Simulation summary

We ran ωB97M-V//ωB97X-D3(BJ) on gaseous Zr(NMe2)2 (name: bis(dimethylamido)zirconium) (remark: not checked against measurements; a ground state's spin is unsure; spin-contaminated; not a one-electron transition, so may not be a spectrum's first strong band) and found that its ionisation energy (vertical) is 5.64 eV.
We ran PBE0-D3(BJ)//ωB97X-D3(BJ) on gaseous CrI3 (name: chromium triiodide) (remark: not checked against measurements; includes a large, rough spin-orbit shift) and found that its ionisation energy (vertical) is 8.87 eV.
When gaseous Rh(CNMe) (name: (methyl isocyanide)rhodium) is calculated with r2SCAN-D4//ωB97X-D3(BJ) (remark: not checked against measurements), the ionisation energy (vertical) is 6.65 eV, the adiabatic ionization potential is 6.67 eV, the vertical electron affinity EA_v is 0.45 eV, the electron affinity E(optimized neutral) − E(optimized anion) is 1.02 eV and the anion vertical detachment energy is 1.23 eV.
When gaseous SH(OiPr) (name: hydrido(isopropoxo)sulfur) is calculated with ωB97M-V//ωB97X-D3(BJ) (remark: not checked against measurements), the ionisation energy (vertical) is 9.32 eV and the electron affinity E(optimized neutral) − E(optimized anion) is 0.25 eV.
We ran B2GP-PLYP-D3(BJ)//ωB97X-D3(BJ) on gaseous Ge(OH)3 (name: trihydroxogermanium) (remark: not checked against measurements) and found that its ionisation energy (vertical) is 8.85 eV, its adiabatic ionization potential is 7.64 eV, its vertical electron affinity EA_v is 1.51 eV, its electron affinity E(optimized neutral) − E(optimized anion) is 2.46 eV and its anion vertical detachment energy is 3.30 eV.
When gaseous NiCl2(NHMe2) (name: dichloro(dimethylamine)nickel) is calculated with B2GP-PLYP-D3(BJ)//ωB97X-D3(BJ) (remark: not checked against measurements), the ionisation energy (vertical) is 9.93 eV, the vertical electron affinity EA_v is 2.26 eV, the electron affinity E(optimized neutral) − E(optimized anion) is 2.35 eV and the anion vertical detachment energy is 2.50 eV.
When gaseous VO2Br (name: bromodioxovanadium) is calculated with PBE0-D3(BJ)//ωB97X-D3(BJ) (remark: not checked against measurements), the ionisation energy (vertical) is 11.04 eV, the adiabatic ionization potential is 10.70 eV, the vertical electron affinity EA_v is 2.77 eV and the electron affinity E(optimized neutral) − E(optimized anion) is 3.13 eV.
When gaseous Si(OH)2(OMe)2 (name: dihydroxydimethoxysilane) is calculated with B2GP-PLYP-D3(BJ)//ωB97X-D3(BJ) (remark: not checked against measurements), the ionisation energy (vertical) is 10.66 eV and the adiabatic ionization potential is 9.89 eV.